According to HSE06 + Boltzmann transport with a constant mean free path, Ru$_{2}$LaGe$_{2}$ in I4/mmm (r2SCAN structure) (remark: the same calculation in r2SCAN missed its lab check; so anisotropic that a polycrystal's value can lie far from the mean) has an apparent carrier density from the size of the mean Hall coefficient at 295 K of 2.73 ×10²² cm⁻³ and a Hall mobility at 295 K per nm of mean free path of 1.25 cm²/(V s).

At the dielectric-dependent range-separated hybrid r2SCAN level, free-standing 2H-WTe$_{2}$ monolayer with F at the Te site (remark: the defect holds the carrier little better than the perfect sheet does; such values missed their lab check) shows a transition level above valence band (-1/-2) of 2.10 eV, a transition level below conduction band (-1/-2) of -0.20 eV and a transition level relative to the vacuum level (-1/-2) of -3.10 eV.

According to rev-vdW-DF2, the reaction Al(Me-amd)(CH3)* → Al(Me-amd)* + CH3* on Al/Rh-terminated RhAl(110) (Me-amd: N,N'-dimethylacetamidinate) (remark: this method missed its lab check) has an activation barrier from the adsorbed reactant of 0.73 eV.

According to CCSD(T)//ωB97X-D3(BJ), the electron-attachment-induced fragmentation of vapor-phase HfCl$_{3}$I into HfCl$_{2}$I⁻ and neutral Cl (remark: not checked against measurements) has a thermochemical threshold energy at 0 K of 3.72 eV.

At the DFT-PBEsol level, the surface step with line direction [001] on the (110) plane of ruthenium aluminide in Pm$\bar{3}$m (unreconstructed, one layer high, from the vicinal (210) surface with terraces 6.3 Å wide, lowest-energy edge termination in PBEsol at midway chemical potentials, whose least coordinated atom is Al with 8 neighbours, with 0.5 more Al atoms per period than the crystal and its terraces would have) (remark: the same calculation in r2SCAN+rVV10 missed its lab check; the unreconstructed terrace may be unstable against steps) shows a step formation energy per period (chemical potentials midway between the pure elements' limits) of -275 meV, a step formation energy per length (chemical potentials midway between the pure elements' limits) of -92.4 meV/Å, a step formation energy per period (Ru-rich, at pure Ru's chemical potential) of 32 meV and a step formation energy per period (Al-rich, at pure Al's chemical potential) of -582 meV.

At the ωB97M-V/SMD//B3LYP-D4 with no outer waters level, aqueous [Zr(NO3)(OH)(H2O)5]²⁺ (dodecahedral, singlet, ligand bound by 2 O; ligand, in any protonation state: nitrate) shows an intrinsic atomic orbital charge on Zr of 1.81 e, an intrinsic atomic orbital charge on the NO3 ligand of -0.56 e, a mean intrinsic atomic orbital charge per water ligand of 0.23 e, an intrinsic atomic orbital charge on the hydroxide ligand of -0.37 e and an intrinsic atomic orbital charge on the most positive H of 0.454 e.

According to transition-state theory on optB88-vdW//r2SCAN+rVV10, the reaction N-H* + Hf(MeCp)2Me(OMe) → N-Hf(MeCp)2Me* + MeOH (Hf(MeCp)2Me(OMe) = methoxo(methyl)bis(methylcyclopentadienyl)hafnium) at a full inhibitor layer of acetylacetone (enol) (bound by Hacac + NH2* → C5H7O2* + NH3; 3.4 per nm²) on amorphous Si$_{3}$N$_{4}$ with surface densities of 4.3 NH$_{2}$ and 4.3 NH per nm² (1.16 nm² cell, gas at 10 Pa) (remark: not checked against measurements; from a constrained structure, not a true saddle; its edge-sharing tetrahedra may be unusually reactive; one patch of a glass that a learned potential made; the final products' energy is unknown; the slab has a lower form; with estimated vibrations) has a log10 of the net rate per site in s⁻¹, ignoring competing reactions (150 °C) of -95.1, a log10 of the net rate per site in s⁻¹, ignoring competing reactions (250 °C) of -77.9 and a log10 of the net rate per site in s⁻¹, ignoring competing reactions (350 °C) of -66.2.

At the DFT (r2SCAN) level, Cu-site Ti at the energy barrier top for 1/6[11$\bar{2}$] shear on (111) in copper in Fm$\bar{3}$m shows a Bader charge of Ti (on the site nearest the fault plane) of 1.39 e, a distance from Ti to its nearest atom (on the site nearest the fault plane) of 2.519 Å, a Bader charge of Ti (far from the fault) of 1.39 e, a distance from Ti to its nearest atom (far from the fault) of 2.564 Å and a relaxation volume (far from the fault) of 5.2 Å³.

At the r2SCAN+rVV10 level, rutile TiO2 with 4 F for O and 1 Ti vacancy in 8 formula units (lowest arrangement found, stress-free, space group C2/m, the ideal rutile cell's axes a ≤ b) (remark: not checked against measurements) shows a lattice constant a of 4.607 Å, a lattice constant b of 4.607 Å, a lattice constant c of 2.956 Å, a volume per formula unit of 31.37 Å³ and a largest deviation of a cell angle from 90° of 0.4 degrees.

At the harmonic transition-state theory on RPBE//rev-vdW-DF2 level, CH$_{3}$CCC(CH$_{3}$)O(a) → CH$_{3}$CCCCH$_{3}$(a) + O(a) on NiAl(110)-Al/Ni shows a log10 of the forward rate constant in s⁻¹ (200 °C) of 1.4, a log10 of the forward rate constant in s⁻¹ (300 °C) of 3.4, a log10 of the forward rate constant in s⁻¹ (400 °C) of 4.8, a log10 of the backward rate constant in s⁻¹ (300 °C, per site at unit coverages) of 2.8 and a log10 of the reaction probability per collision from the gas (300 °C) of -5.7.

At the ωB97M-V/SMD//B3LYP-D4 level, the aqueous cleavage of the P-O bond of [PH(O)(OH)-OPH(O)2]⁻ by water (3 further explicit waters, in pure water, direct path with no adduct) (remark: this method missed its lab check) shows a gas-phase electronic part of the Gibbs energy barrier at 25 °C of 143.6 kJ/mol, a continuum solvation part of the Gibbs energy barrier at 25 °C of -44.7 kJ/mol, a zero-point part of the Gibbs energy barrier at 25 °C of -2.2 kJ/mol, a thermal enthalpy part of the Gibbs energy barrier at 25 °C of 1.4 kJ/mol and an entropic (-TΔS) part of the Gibbs energy barrier at 25 °C of -4.7 kJ/mol.

At the r2SCAN on HSE06 geometries level, P on Si's site next to interstitial H in alpha-quartz SiO2 in P3221 (charge -1, spin 1/2, about C1 symmetry, nucleus: P with 1 H at 1.44 Å and 4 O at 1.67 to 1.77 Å, part of the defect and with the most spin) (remark: this charge is never the stable one) shows a net spin on the atom (in its Voronoi cell) of 0.511 electrons.

At the rev-vdW-DF2//r2SCAN+rVV10 level, the reaction Cl* + SiH4 → H* + SiH3Cl on (2×1)-reconstructed Si$_{0.5}$Ge$_{0.5}$(100) with each dimer atom capped by one Cl (1.22 nm² cell) (remark: r2SCAN+rVV10 missed its lab check on barriers; one random arrangement of the alloy) shows an activation barrier (from the adsorbed state) of 1.23 eV and a transition-state energy (relative to the separated reactants) of 1.10 eV.

At the r2SCAN+rVV10//rev-vdW-DF2 level, Al(Me-amd)Cl adsorbed on Al/Co-terminated CoAl(110) (Me-amd: N,N'-dimethylacetamidinate) (remark: the same calculation in rev-vdW-DF2 missed its lab check; the slab's lower magnetic state isn't used) shows a formation energy (against Al(s), CH4(g), NH3(g), HCl(g) and H2(g)) of 0.57 eV.

At the DD-r2SCAN level, a Cr$_{Hf}$ center in m-hafnia (net spin 1 μB at charge +1 and 2 μB at charge 0) (remark: the host also self-traps holes; such values missed their lab check) shows a vertical photoionization energy (hole release from charge +1) of 2.19 eV.

According to RPBE on rescaled r2SCAN geometries, an unsupported 0.66-nm-thick nanosheet with (100) faces, made of cobalt monosilicide in P2$_{1}$3 (12 atomic layers, both faces Co/Si-terminated and cut 0.87 Å above the next Co/Si layer, with 5.2 O atoms/nm² adsorbed in an ordered layer on the top face, 300 K, current along the more conductive in-plane <100> axis) (remark: not checked against measurements; for the clean film: functionals differ widely on its moments; for the clean film: very sensitive to the Fermi level) has a ratio to the clean film's ballistic conductance (along the same crystal direction) of 0.733.

According to DD-RSH-CAM, a Mg$_{i}$ center in 2H-tungsten diselenide in P6$_{3}$/mmc (remark: a lower state may be missing; a less sure level; may be too deep; this method missed its lab check) has a transition level above valence band (+1/0) of 1.26 eV and a transition level below conduction band (+1/0) of 0.25 eV.

According to RPBE-D3//r2SCAN+rVV10, CH$_{2}$ on am-Al$_{2}$O$_{3}$ with a surface OH concentration of 7.2×10¹⁴ cm⁻² (coverage 0.90 per nm², intact) (remark: not checked against measurements; one small patch, and a learned potential made the glass; the surface is metastable, as it has a lower form; at best metastable, as a reacted form is lower in r2SCAN+rVV10; a bond of the surface opens) has an adsorption energy (negative if bound) of -2.48 eV.

At the rev-vdW-DF2 level, the surface reaction SiH$_{2}$CH$_{3}$(a) → CH$_{3}$(a) + SiH$_{2}$(a) on (Sc,Si)-terminated ScSi(010) in the c < a < b axis convention (remark: this method missed its lab check; the program warned about an electronic state) shows an activation barrier from the adsorbed reactant of 0.67 eV.

At the B2GP-PLYP-D3(BJ)//ωB97X-D3(BJ) level, the gas-phase dissociative ionization e⁻ + Ru(allyl)I(CO)2 → Ru(allyl)(CO)2⁺ + I + 2 e⁻ (remark: not checked against measurements) shows a thermochemical threshold energy at 0 K of 9.55 eV.

According to a collision-limit estimate on CCSD(T)//PBE0-D3(BJ), the gas-phase reaction Ti(nPr)4 → Ti(nPr)3 + nPr (remark: not checked against measurements) has a log10 of an upper bound on the high-pressure rate constant in s⁻¹ (200 °C) of -9.0, a log10 of an upper bound on the high-pressure rate constant in s⁻¹ (300 °C) of -4.0 and a log10 of an upper bound on the high-pressure rate constant in s⁻¹ (400 °C) of -0.4.

According to PBEsol on r2SCAN geometries, vacancy-assisted Mg migration in nickel monosilicide in Pnma (on Si's site, paired with a vacancy of Si, axes b < a < c) (remark: the same calculation in r2SCAN missed its lab check; an upper bound) has an activation energy of diffusion at a fixed vacancy concentration of 1.45 eV.

At the r2SCAN+rVV10 level, Zn/Ta co-doped zinc-blende AlN (25% Zn and 12.5% Ta, as fractions of cation sites) (stress-free, one quasi-random Al30Zn12Ta6N48 cell) shows an effective coordination number of Al of 3.9, a mean bond length of Al of 1.890 Å, an effective coordination number of Ta of 3.9, a mean bond length of Ta of 1.939 Å, an effective coordination number of Zn of 3.8 and a mean bond length of Zn of 2.024 Å.

At the CCSD(T)//ωB97X-D3(BJ) level, the dissociation of an isolated IrOBr molecule into IrBr and O⁻ upon capture of a free electron (remark: not checked against measurements; some of this molecule's thresholds have a large triples correction; spin-contaminated) shows a thermochemical threshold energy at 0 K of 3.95 eV.

At the ωB97M-V//ωB97X-D3(BJ) level, the gas-phase ion-pair formation e⁻ + CoCl2(PMe3) → CoCl2⁻ + PMe3⁺ + e⁻ (remark: not checked against measurements) shows a thermochemical threshold energy at 0 K of 6.55 eV.

According to RPBE, the jump of one solute Hf atom into a neighboring Mo vacancy in Mo in Im-3m (2.73 Å jump with fractional vector 0.5, 0.5, 0.5) (remark: not checked against measurements) has an energy barrier of 0.92 eV.

According to CCSD(T)//ωB97X-D3(BJ), the gas-phase dissociative ionization e⁻ + MoCl2(NCMe) → MoCl(NCMe) + Cl⁺ + 2 e⁻ (NCMe: acetonitrile) (remark: not checked against measurements; a large triples correction; a ground state's spin is unsure) has a thermochemical threshold energy at 0 K of 17.12 eV.

According to ωB97M-V//r2SCAN+rVV10, the reaction [C4H11O3P]* + Ru(tmm)(CO)3 → [C4H11O3P]Ru(tmm)(CO)2* + CO (Ru(tmm)(CO)3 = tricarbonyl(trimethylenemethane)ruthenium) at a full inhibitor layer of butylphosphonic acid (bound by BuPO3H2 + OH* → PC4H10O3* + H2O; 3.4 per nm²) on amorphous TiO2 with 4.1 OH per nm² (1.46 nm² cell) (remark: not checked against measurements; an unconfirmed saddle; one patch of a glass that a learned potential made) has a transition-state energy (relative to the separated reactants) of 0.85 eV and an activation barrier (from the adsorbed state) of 1.65 eV.

According to scalar-relativistic r2SCAN, the isolated neutral Al–Cd diatomic system (lowest electronic state found, spin-unrestricted) has an expectation value of S² (1.8 Å apart) of 0.76, an expectation value of S² (2 Å apart) of 0.76, an expectation value of S² (2.2 Å apart) of 0.76, an expectation value of S² (2.4 Å apart) of 0.76 and an expectation value of S² (2.6 Å apart) of 0.76.

According to transition-state theory on optB88-vdW//r2SCAN+rVV10, the reaction HfCl4 → HfCl3* + Cl* at a full inhibitor layer of C6H6 (bound by C6H6 → C6H6*; 2.5 per nm²), less one molecule per cell, on clean Ru(0001) (1.57 nm² cell, gas at 10 Pa) (remark: not checked against measurements; no saddle was found; the inhibitors move aside, over an unknown barrier; the product can fall back, so it assumes a further step that takes 1 s; the products lie above the transition state; with estimated vibrations) has a log10 of the net rate per site in s⁻¹, ignoring competing reactions (150 °C) of -4.8, a log10 of the net rate per site in s⁻¹, ignoring competing reactions (250 °C) of -3.9 and a log10 of the net rate per site in s⁻¹, ignoring competing reactions (350 °C) of -3.3.

According to r2SCAN+rVV10//rev-vdW-DF2, the surface reaction SiI$_{3}$N(C(CH$_{3}$)(NCH$_{3}$))(CH$_{3}$)(ads) → SiI$_{2}$N(C(CH$_{3}$)(NCH$_{3}$))(CH$_{3}$)(ads) + I(ads) on NiSi$_{2}$(111) with Si termination (remark: not checked against measurements; a lower, chelated state may have been missed) has a reaction energy (each species adsorbed separately) of -1.69 eV.

At the r2SCAN+rVV10 level, cation-codoped polar orthorhombic HfO$_{2}$ containing La (6.25% of cation sites) and Nb (6.25% of cation sites) (stress-free, one quasi-random Hf28La2Nb2O64 cell, uniform polarization reversal with oxygen crossing the cation planes, through Pbcm) shows a volume per cation site (at the transition state) of 33.06 Å³ and a calculated band gap (at the transition state) of 3.60 eV.